Calculated properties

Task: estimate the r²SCAN+rVV10 result for oxygen adatom on the bare monoclinic HfO2 (-111) facet (adsorbate density 0.76 nm^-2).
Answer: shortest adsorbate–surface O–Hf distance 2.18 Å and shortest bond from adsorbed O to substrate O 1.49 Å

Q: What does rev-vdW-DF2 give for CH3O-covered Al/Ni-terminated NiAl(110) (A = 0.94 nm²) (remark: not checked against measurements; the surface itself rearranges; at best metastable in rev-vdW-DF2; may be far too high, as forms that rebuild the surface were set aside)?
A: The average formation energy per adsorbate at a coverage of 12.8 nm⁻², relative to gas-phase CH4, H2O and H2 is 0.75 eV.

Task: estimate the ωB97M-V//ωB97X-D3(BJ) result for gaseous SiH3SiH (name: silylsilylene).
Answer: cation relaxation energy (E_relaxed − E_neutral geometry) -0.54 eV and energy change of the anion on relaxation from the neutral geometry -0.12 eV

Q: What does a collision-limit estimate on ωB97M-V//PBE0-D3(BJ) give for the gas-phase reaction ScCp2H → ScCp2 + H (remark: not checked against measurements)?
A: The log10 of the upper limit to the high-pressure-limit rate constant (s⁻¹) at 200 °C is -14.4, the log10 of the upper limit to the high-pressure-limit rate constant (s⁻¹) at 300 °C is -9.0 and the log10 of the upper limit to the high-pressure-limit rate constant (s⁻¹) at 400 °C is -5.2.

Task: estimate the r²SCAN+rVV10 result for MoO2Cl2 adsorbed on a full inhibitor layer of butyltrihydroxysilane (bound by Si(nBu)(OH)3 + NH2* → SiC4H11O3* + NH3; 3.4 per nm²), less one molecule per cell, on a-Si3N4 slab terminated by NH2 (4.3 nm⁻²) and NH (4.3 nm⁻²) (supercell area of 1.16 nm²) (remark: one patch of a glass that a learned potential made; the reference layer relaxed to a lower form; the slab has a lower form).
Answer: shortest distance from the molecule's Cl to an inhibitor's H 2.32 Å, shortest distance from the molecule's Mo to an inhibitor's O 2.46 Å, shortest adsorbate–surface Mo–N distance (Mo of the adsorbate, N of the surface) 2.21 Å, height of the precursor's Mo relative to the undisturbed layer's topmost non-H atom -4.1 Å and sum of the Bader net atomic charges over the adsorbed molecule -0.24 e

Task: estimate the r²SCAN + transition-state theory with a kT/h prefactor result for Si DB with N_2O backbonding near the Si4O5N2/Si(001) interface (1.9 Å into the amorphous Si4O5N2 from interface 1, total charge 0, reaction: Si• + H2O → Si-OH + H) (remark: one path at one site in one model; an end point may not be fully relaxed; more than one step, with one saddle converged; not checked against measurements).
Answer: log10(k_reverse [s⁻¹]) at 125 °C, incl. ZPE 5.0 and log10(k_reverse [s⁻¹]) at 400 °C, incl. ZPE 8.5

Task: estimate the r2SCAN result for substitutional cadmium on the silicon site (Cd_{Si}) in quartz (O2Si) (space group #154) (μ_tot(q = -1) = 1 μB, μ_tot(q = -2) = 0 μB) (remark: such energies were too low in their lab check).
Answer: vertical emission energy for recombination of a conduction band electron with the defect in charge state -1 3.30 eV, E_abs for electron photoemission to the conduction band from q = -2 (vertical) 4.67 eV, vertical PL energy, valence band hole captured by the defect at q = -2 1.94 eV and vertical absorption energy for exciting a valence band electron to the defect at charge -1 3.31 eV

Q: What does r²SCAN+rVV10//rev-vdW-DF2 give for the reaction Ti(CH3CH(CH2)CH3)CpCl2* → TiCpCl2* + CH3CH(CH2)CH3* on Al-terminated Al3Ti(110) (remark: this method puts whole depositions too far uphill; may include the slab's own magnetism)?
A: The reaction energy relative to isolated adsorbed species, without coadsorbate interactions is -1.00 eV.

Task: estimate the HSE06 on r²SCAN geometries result for an O atom (bonded to 2 In and 2 Zn at 1.94 to 2.42 Å) in amorphous In-Ga-Zn oxide (In:Ga:Zn = 5:1:6) (defect-free, quenched sample 3) (remark: such values missed their lab check; a learned potential made the glass).
Answer: NQCC C_Q for ¹⁷O -3.02 MHz

Q: What does a collision-limit estimate on ωB97M(2)//PBE0-D3(BJ) give for the gas-phase reaction AsCl2(OiPr) → AsCl2 + OiPr (remark: not checked against measurements)?
A: The log10 of the upper limit to the high-pressure-limit rate constant (s⁻¹) at 200 °C is -16.3, the log10 of the upper limit to the high-pressure-limit rate constant (s⁻¹) at 300 °C is -10.0 and the log10 of the upper limit to the high-pressure-limit rate constant (s⁻¹) at 400 °C is -5.6.

Task: estimate the r2SCAN result for a free-standing 1.19 nm thick (111) film of Ag (space group Fm-3m) (5 atomic layers).
Answer: optimized spacing between layers 1 and 2, counted from the top surface 2.354 Å, optimized spacing between layers 2 and 3, counted from the top surface 2.348 Å and optimized spacing between layers 3 and 4, counted from the top surface 2.348 Å

Q: What does r²SCAN+rVV10 give for a vacancy of As in free-standing monolayer arsenene (buckled honeycomb) (remark: depends on the cell's size; not checked against measurements)?
A: The formation energy for q = 0 with μ_As = E(bulk As) is 2.01 eV and the formation energy when neutral (with As from the monolayer itself) is 2.10 eV.

Q: What does HSE06 give for charge-compensated Yb-doped tetragonal Hf0.5Zr0.5O2 (P42/nmc) with Yb on 18.8% of cation sites and vacancies on 4.69% of O sites (zero stress, one Hf13Zr13Yb6O61 special quasirandom structure (SQS)) (remark: the same calculation in r2SCAN+rVV10 missed its lab check; the tetragonal cell is distorted, and is tetragonal only on average; nearer to cubic than to tetragonal)?
A: The average low-frequency dielectric constant at constant strain is 28.6, the smallest principal value of εr^S (static) is 26.3, the intermediate principal value of the clamped static dielectric tensor is 28.0 and the largest principal static relative permittivity ε^S is 31.6.

Q: What does LAK on r²SCAN geometries give for an In atom (bonded to 5 O; 2.98 Å from the defect) at interstitial H (charge -1; as a hydroxyl; nearest metals In at 2.6 Å, In at 2.7 Å, Ga at 2.8 Å, In at 2.8 Å and In at 3.0 Å) in a-InGaZnO4 obtained at a quenching rate of 270 K ps⁻¹ (remark: such values missed their lab check, which had only other elements; a learned potential made the glass; metals trap two of the electrons, and in HSE06 such forms are almost never as stable as charge +1; includes a lasting rearrangement of the glass; the sign means little, as η is near 1)?
A: The C_Q (e²qQ/h) of ¹¹⁵In is -145 MHz.

Q: What does PBE0-D3(BJ)//ωB97X-D3(BJ) give for the gas-phase dissociative ionization e⁻ + GaMe2(OH2) → GaMe2 + H2O⁺ + 2 e⁻ (remark: not checked against measurements)?
A: The thermochemical reaction threshold ΔE(0 K) is 12.69 eV.

Task: estimate the r²SCAN+rVV10 result for Hf(MeCp)2Me(OMe) adsorbed on bare TiN(100) (molecular adsorbate, areal density 0.56 nm⁻²).
Answer: net charge of the adsorbed species by Bader partitioning -0.13 e and work function shift upon adsorption -0.70 eV

Q: What does rev-vdW-DF2//r²SCAN+rVV10 give for the reaction W(CO)6 → W(CO)5* + CO* (dissociative adsorption) on uncovered Cu(111) surface (surface supercell of 0.88 nm²) (remark: not checked against measurements)?
A: The adsorption energy prior to reaction, negative for binding is 0.09 eV and the ΔE_rxn from the separated reactants to the product is -1.16 eV.

Task: estimate the PBEsol on r²SCAN+rVV10 geometries result for Al in place of Hf paired with a vacancy of O at the 180° domain wall on (010) in polar orthorhombic (Pca21) Hf0.5Zr0.5O2 (with the tetragonal pattern kept and the polar layers in register, cations ordered in planes that alternate along c, charge +1, defect at (0, 0, 0) and (-0.25, -0.25, -0.25) of the non-polar parent's cell, 3-fold O site, one defect per 53 Å² of wall) (remark: not checked against measurements; the defect partly reverses its neighbours; the wall slides freely from some places; uncorrected for its images' field, which can attract the wall).
Answer: energy of attraction between the defect and the domain wall (negative if they repel) 0.843 eV

Task: estimate the ωB97X-D3(BJ) result for gaseous B(SH)3⁻ (doublet, anion of: tris(sulfanyl)borane) (remark: the ion is at best metastable).
Answer: Hirshfeld charge q(B) -0.19 e, least positive Hirshfeld charge on one sulfanyl ligand -0.29 e, most positive Hirshfeld charge on one sulfanyl ligand -0.25 e, Hirshfeld spin density on B 0.57, lowest Hirshfeld spin population on one sulfanyl ligand 0.13 and highest Hirshfeld spin population on one sulfanyl ligand 0.17

Q: What does B2GP-PLYP-D3(BJ)//ωB97X-D3(BJ) give for the gas-phase dissociation ZrCl4(NCMe) → ZrCl4 + MeCN (NCMe: acetonitrile) (remark: not checked against measurements)?
A: The BDE at 0 K is 0.78 eV.

Task: estimate the r²SCAN+rVV10 on rescaled rev-vdW-DF2 geometries result for a single Cu dopant replacing a host atom 2.1 Å under the Mo(110) surface (remark: the same calculation in rev-vdW-DF2 missed its lab check on pure metals).
Answer: substitution energy of Cu for Mo relative to bulk Cu and bulk Mo 1.21 eV and segregation energy ΔE_seg referenced to a like site 4.4 Å beneath the surface (negative values favour this site) 0.04 eV

Q: What does ωB97M-V//ωB97X-D3(BJ) give for gaseous Me2SO (name: dimethyl sulfoxide)?
A: The cation relaxation energy (E_relaxed − E_neutral geometry) is -0.24 eV.

Task: estimate the HSE06 on r²SCAN+rVV10 geometries result for a two-dimensional CuInP2S6 monolayer of the CuInP2S6 type (uniform polarization reversal at fixed lattice) (remark: not checked against measurements; not at this method's own saddle).
Answer: switching barrier 243.30 meV per 10-atom cell

Q: What does B2GP-PLYP-D3(BJ)//ωB97X-D3(BJ) give for dissociative ionization of gaseous BF2(OH2) into BF(OH2) + F⁺ + 2 e⁻ by electron impact (remark: not checked against measurements; a ligand is only loosely held, with no true bond)?
A: The thermochemical reaction threshold ΔE(0 K) is 22.43 eV.

Q: What does HSE06 give for wurtzite Al0.75Sc0.25N with Ca on 4.17% of the cation sites and O on 4.17% of the anion sites (zero stress, one Al34Sc12Ca2N46O2 special quasirandom structure (SQS))?
A: The static relative permittivity εr normal to c at constant strain is 8.98 and the ε∥(0) for E ∥ c at fixed strain is 12.33.

Task: estimate the HSE06 result for Nb on Mo's site beside N on S's site in free-standing monolayer 2H-MoS2 (remark: such sites, shapes and spins missed their lab check).
Answer: total spin magnetisation (q = +1) 1 Bohr magnetons, nearest-neighbour Nb–N distance in charge state +1 1.97 Å, Nb Bader charge, charge state +1 1.86 e, nearest-neighbour N–Nb distance in charge state +1 1.97 Å, N Bader charge, charge state +1 -1.18 e and total spin magnetisation (q = 0) 0.0 Bohr magnetons

Q: What does a collision-limit estimate on ωB97M(2)//PBE0-D3(BJ) give for the gas-phase reaction Hf(tBu)Cl3 → HfCl3 + tBu (remark: not checked against measurements)?
A: The log10 of the upper limit to the high-pressure-limit rate constant (s⁻¹) at 200 °C is -12.0, the log10 of the upper limit to the high-pressure-limit rate constant (s⁻¹) at 300 °C is -6.5 and the log10 of the upper limit to the high-pressure-limit rate constant (s⁻¹) at 400 °C is -2.6.

Q: What does PBEsol on HSE06 geometries give for a Si vacancy (charge 0; 4.8 Å into the Si from the interface; nearest its centre are Si at 2.0 Å, Si at 2.0 Å and Si at 2.0 Å) in a stack of SiO2/Si(001) stack (structure 3) (remark: atoms' shifts narrowly missed their lab check; one small model of the interface)?
A: The defect-induced initial-state Si 2p binding-energy shift averaged over 2 atoms 2.0 Å from the defect center (lower-valued of 2 site types at that distance) is 0.36 eV, the initial-state ΔBE(Si 2p) due to the defect (single atom, higher ΔBE of 2 site types 2.0 Å from defect center) is 0.63 eV, the defect-induced initial-state Si 2p core-level shift for one atom 2.1 Å from the defect center is 0.51 eV, the defect-induced ΔEB(Si 2p) (initial state, averaged over 2 atoms 3.4 Å from the defect center) is 0.30 eV, the defect-induced initial-state Si 2p core-level shift for one atom 3.5 Å from the defect center is 0.25 eV and the defect-induced initial-state Si 2p core-level shift for one atom 3.6 Å from the defect center is 0.25 eV.

Task: estimate the r2SCAN result for NaCl-type Al0.75Sc0.25N with beryllium substituting for 4.17% of the cations and oxygen for 4.17% of the anions (zero stress, one Al34Sc12Be2N46O2 special quasirandom structure (SQS)) (remark: not checked against measurements).
Answer: lattice parameter a 4.174 Å

Q: What does PBE0-D3(BJ)/SMD//B3LYP-D4 give for the aqueous cleavage of the Ga-N bond of [Ga(OH)3-NH2]⁻ (a cluster model of GaN in an alkali) by water (hydrolysis in pure H₂O, 3 explicit waters in addition to the reactants) (remark: this method missed its lab check; the change with temperature is unreliable; the metal has fewer neighbors than in many solids, so may react far more easily than its film; the metal may hold too few waters; ωB97M-V's barriers on metals are below measured ones)?
A: The lg(k/s⁻¹) per bond from Eyring theory in pure H2O at 80 °C is 12.4 and the lg(k/s⁻¹) per bond from Eyring theory in pure H2O at 160 °C is 12.7.

Q: What does PBE0-D3(BJ)//ωB97X-D3(BJ) give for the gas-phase ion-pair formation e⁻ + BH2(OtBu) → BH2⁻ + OtBu⁺ (rearranged) + e⁻ (remark: not checked against measurements; a ground state's spin is unsure)?
A: The thermochemical reaction threshold ΔE(0 K) is 11.34 eV.

Q: What does RPBE give for host Al-O bond close to the interface of an amorphous Al2O3 film on amorphous InGa3Zn2O8 (1.9 Å into the amorphous Al2O3 from interface 1, total charge 0, reaction: Al-O + H2 → Al-H + H-O) (remark: one path at one site in one model; the bonds that change differ from those named; not checked against measurements)?
A: The ΔEIS vs. neutral site + H2(g) is 2.07 eV and the saddle-point energy relative to the neutral site and H2 at infinite separation is 2.99 eV.